formula  space group  case  functional  net moment [μB per atom]
CaMnRuSi2  I-4m2, no. 119  (100) surface plane, 7.9 Å thick layer  r²SCAN  0.68